First-principles data

When gaseous InH2(NHMe) (name: dihydrido(methylamido)indium) is calculated with binary-encounter-Bethe (BEB) theory on Hartree-Fock orbitals with an ωB97M-V threshold (remark: this method missed its lab check), the peak total electron-impact ionization cross section is 10.3 Å². We ran HISS on a Ga dangling bond (backed by three N) near the interface of SiO2 on the polar faces of GaN (0.7 Å into the GaN from interface 1, the Ga face, (0001), of GaN against SiO2, total charge 0, reaction: among the atoms of Ga-F + H2O, a step that breaks Ga-F, Ga-O and Ga-O and forms Ga-O, Ga-O and Ga-F) (remark: one path at one site in one model; a more direct path may be much lower; not checked against measurements) and found that its forward barrier is 0.27 eV and its reverse barrier is 1.76 eV. We ran rev-vdW-DF2 on NH2/Mo(321) with 1.2 preadsorbed C6H5C2H5 per nm² (1.67 nm² cell, PhEt: ethylbenzene) and found that its net Bader charge on the adsorbate is -0.53 e, its work function change on adsorption is -0.16 eV and its highest harmonic wavenumber of the adsorbate is 3420 cm-1. We ran DFT-HSE06 on a pair made of a substitutional Y impurity at the Zr site and a missing O atom (Y(Zr)–v(O)) in ordered Hf0.5Zr0.5O2 (Pc, No. 7) (polar orthorhombic phase, Hf and Zr in alternate (001) planes, charge 0, spin 1/2, on the O site with 1 Hf and 2 Zr at a mean 2.11 Å, about C1 symmetry, nucleus: Hf with 6 O at 2.03 to 2.20 Å, with the most spin) and found that its net spin on the atom (in its Voronoi cell) is 0.234 electrons, its net s spin on the atom (in its PAW sphere) is 0.004 electrons, its net p spin on the atom (in its PAW sphere) is 0.006 electrons and its net d spin on the atom (in its PAW sphere) is 0.096 electrons. We ran r²SCAN+rVV10 on a single Cr adatom at a square-microfacet (A-type) step on the Cu(111) surface and found that its energy at the step's foot relative to the terrace is -0.590 eV. When the band of the antisymmetric Pt-O stretch of O bonded to three Pt (2 modes per cell) at the reacting site after the step RuO4 → RuO3* + O* on clean Pt(111) (1.1 nm² cell) is calculated with rev-vdW-DF2 (remark: such values missed their lab check in r2SCAN+rVV10; the product may have lower forms), the harmonic wavenumber (intensity-weighted mean) is 377 cm-1. We ran DFT-r2SCAN on sp²-bonded a-BN with one extra Ru atom (charge 0, mean over cells) (remark: the glass is a bond-switching model) and found that its Bader charge of Ru (at the transition state of migration) is 0.54 e, its net spin moment (at the transition state of migration) is 1.3 μB, its distance from Ru to its nearest atom (at the transition state of migration) is 2.05 Å and its strain energy of the glass (at the transition state of migration) is 0.57 eV. We ran harmonic transition-state theory on r²SCAN+rVV10//rev-vdW-DF2 on H loss from SiH4* to give SiH3* and H* on the Si-terminated (111) facet of NiSi2 already carrying 13.0 Ni adatoms per nm² (1.15 nm² cell) (remark: the same calculation in rev-vdW-DF2 missed its lab check on clean surfaces' barriers) and found that its log10 of the forward rate constant in s⁻¹ (200 °C) is 12.0, its log10 of the forward rate constant in s⁻¹ (300 °C) is 12.2, its log10 of the forward rate constant in s⁻¹ (400 °C) is 12.4, its log10 of the backward rate constant in s⁻¹ (300 °C, per site at unit coverages) is 7.1 and its log10 of the reaction probability per collision from the gas (300 °C) is 0.0. We ran DFT-HSE06 on a pair made of a missing Te atom and an interstitial H atom (v(Te)–H(i)) in zinc-blende CdTe (F-43m, No. 216) (in its lowest form at each charge) (remark: not checked against measurements) and found that its lowest principal value of the elastic dipole (positive if it expands the crystal) (charge -1, Fermi level at the valence band top) is -11.7 eV, its middle principal value of the elastic dipole (positive if it expands the crystal) (charge -1, Fermi level at the valence band top) is -11.1 eV and its highest principal value of the elastic dipole (positive if it expands the crystal) (charge -1, Fermi level at the valence band top) is -5.7 eV. When Nb substituting for Si at the 30° Si-core basal Shockley partial in SiC (P63mc, No. 186) (4H polytype, Burgers vector 1/3⟨1-100⟩, line along ⟨11-20⟩, glide plane (0001), core structure: glide set, with its core atoms paired along the line, one defect per 12.3 Å of line) is calculated with HSE06 on r²SCAN geometries (remark: not checked against measurements), the most stable charge state (at the core, Fermi level at mid-gap) is 1 e, the most stable charge state (in the bulk, Fermi level at mid-gap) is 1 e, the transition level above the bulk valence band (+1/0, at the core) is 1.72 eV, the transition level above the bulk valence band (0/-1, at the core) is 2.84 eV, the transition level above the bulk valence band (+1/0, in the bulk) is 2.09 eV and the transition level above the bulk valence band (0/-1, in the bulk) is 2.82 eV. We ran harmonic transition-state theory on rev-vdW-DF2 on the reaction Ru(PhEt)(chd)* + O* → Ru(cyclo[CH2CHCHCHCHCH])(PhEt)* + OH* on Ru(10-11) (PhEt: ethylbenzene, chd: 1,3-cyclohexadiene) (remark: this method missed its lab check on barriers; an adsorbed state has a lower form, perhaps behind a barrier; a lower path, on which other bonds change too, may exist) and found that its log10 of the forward rate constant in s⁻¹ (200 °C, per site at unit coverages) is -7.1, its log10 of the forward rate constant in s⁻¹ (300 °C, per site at unit coverages) is -3.5 and its log10 of the forward rate constant in s⁻¹ (400 °C, per site at unit coverages) is -1.0. We ran rev-vdW-DF2 on the band of the bend of OH bonded to two Al (the 2nd highest in wavenumber of 3 such; one mode per cell) at the reacting site before the step Ru(dmbd)(CO)3 → Ru(dmbd)(CO)2* + CO (dmbd = 2,3-dimethylbutadiene) on hydroxylated α-Al2O3(0001), with 15.3 bridging OH per nm² (1.4 nm² cell) (remark: such values missed their lab check in r2SCAN+rVV10; less sure, as it couples to atoms that were held) and found that its harmonic wavenumber is 795 cm-1. We ran PBEsol ΔSCF on r²SCAN+rVV10 geometries on a surface Cu atom (bonded to O, and to O of the adsorbate; 0.6 Å below the adsorbate-free surface's top heavy atom) beside intact adsorbed iPrOH on clean Cu2O(111) surface (coverage 0.81 per nm²) (remark: its lab check passed, but had no case like this; another termination may be more stable; the surface is metastable, as it has a lower form; includes a rearrangement of the slab; its calibration, in a metal, may not carry over; less sure for a transition metal in a compound) and found that its core-level Cu 2p3/2 binding energy (from the vacuum level of the adsorbate-free surface, calibrated to one measured line) is 937.67 eV. We ran optB88-vdW//rev-vdW-DF2 on AlH(CH3)2 on the Al-terminated (110) surface of Al3Ti precovered with 10.0 Cl/nm² (1.4 nm² cell) (remark: the same calculation in rev-vdW-DF2 missed its lab check on clean surfaces; the surface itself rearranges; an adsorbed state may be short-lived; the layer has a lower arrangement that the search missed; may include a further rebuilding of the surface) and found that its adsorption energy (negative if bound) is -1.61 eV. When a substitutional Nb impurity at the Ti site (Nb(Ti)) in RuTi (Pm-3m, No. 221) is calculated with optB86b-vdW on r²SCAN geometries (remark: not checked against measurements), the solution energy (against bulk Nb and bulk Ti) is 1.00 eV. When aqueous HF plus H3O⁺ cleavage of the Si-O bond at SiF2-O in the strained SiO2 ring model SiF2O(SiH2O) (3 further explicit waters, etchant at 1 mol/L, its parts already together, associative path) is calculated with r²SCAN-D4/SMD//B3LYP-D4 (remark: this method missed its lab check; in ωB97M-V/SMD it lies below a neighboring minimum, so is no barrier from that side), the Gibbs energy of the first transition state relative to the separated reactants (Si-F forms and H transfer, 25 °C) is 31.7 kJ/mol and the Gibbs energy of the second transition state relative to the separated reactants (Si-O breaks and H transfer, 25 °C) is -48.1 kJ/mol. When gaseous Cu(CO) (name: carbonylcopper) is calculated with binary-encounter-Bethe (BEB) theory on G0W0 levels//ωB97X-D3(BJ) (remark: not checked against measurements), the electron-impact ionization rate coefficient (Maxwellian electrons, kT = 2 eV) is 8.4e-16 m³/s, the electron-impact ionization rate coefficient (Maxwellian electrons, kT = 3 eV) is 3.8e-15 m³/s, the electron-impact ionization rate coefficient (Maxwellian electrons, kT = 5 eV) is 1.6e-14 m³/s and the electron-impact ionization rate coefficient (Maxwellian electrons, kT = 10 eV) is 6e-14 m³/s. We ran PBEsol ΔSCF on r²SCAN+rVV10 geometries on a Cl atom (bonded to In) of intact adsorbed InCl3 on OH-terminated m-HfO2(-111) (terminal OH: 2.3 nm⁻², bridging OH: 2.3 nm⁻²) (coverage 0.76 per nm²) (remark: not checked against measurements) and found that its core-level Cl 2p3/2 binding-energy shift (relative to Cl bonded to In in gaseous InCl3) is -2.52 eV. We ran HISS on O vacancy with added N near the amorphous HfO2/amorphous In2O3 interface (5.4 Å into the amorphous HfO2 from interface 1) (remark: one site in one model; a metastable level in HSE06; the defect moves or rebonds away from this site; includes a wider rearrangement of the stack; the same calculation in HSE06 missed its lab check) and found that its transition level above valence band of amorphous In2O3 (+2/+1) is 2.11 eV. When the reaction Sr* + CO(g) → Sr(CO)* at a top Sr atom (originally bonded to 7 F) on SrF2(111) slab (1.29 nm² cell) is calculated with RPBE//r²SCAN+rVV10 (remark: not checked against measurements), the reaction energy of the ligand's uptake is -0.03 eV. When diffusive transport of argon in the bulk of rhodium is calculated with DFT-r2SCAN (remark: this method missed its lab check), the energy of the substitutional Ar above the most stable state of Ar there is 0.00 eV and the energy of the pair of substitutional Ar and a vacancy on Rh sites above the most stable state of Ar there is 0.36 eV. We ran DD-PBE0 on interstitial chlorine in amorphous indium gallium oxide (In:Ga = 1:2) (mean over sites, Fermi level at the conduction band minimum, against ½Cl2) (remark: a learned potential made the glass; not checked against measurements) and found that its formation energy (charge -1) is -1.05 eV. When an In atom (bonded to 6 O; 3.21 Å from the defect) at an O vacancy (charge +2; the missing O was bonded to 3 Ga; nearest metals Ga at 1.6 Å, Ga at 2.1 Å, Ga at 2.7 Å, Ga at 2.7 Å and In at 3.2 Å) in amorphous InGaZnO4 (cooled at 3 K/ps) is calculated with HSE06 on r²SCAN geometries (remark: such values missed their lab check, which had only other elements; a learned potential made the glass; includes a lasting rearrangement of the glass), the quadrupole coupling C_Q of ¹¹⁵In is -147 MHz. We ran HSE06 on r²SCAN+rVV10 geometries on polar orthorhombic HfO2 whose cation sites are 12.5% Y and 6.25% Ti, with 3.12% of the O sites vacant to compensate (stress-free, one quasi-random Hf26Y4Ti2O62 cell, uniform polarization reversal with the polar and spacer layers swapping roles) (remark: not checked against measurements; the polar phase is strongly distorted) and found that its switching barrier is 55.9 meV per formula unit.